First-principles data

Q: What does PBEsol give for Pb2ZrTiO6 (R3m)?
A: The relative total energy (Pmm2 phase taken as zero) is -2.67 meV/atom.